First-principles data

r²SCAN predicts that orthorhombic WTaTlO6 (No. 46) has a ΔH_f of -2.46 eV atom⁻¹. PBE predicts that tetragonal TaLiN2 (No. 141) has a ΔH_f of -1.07 eV atom⁻¹.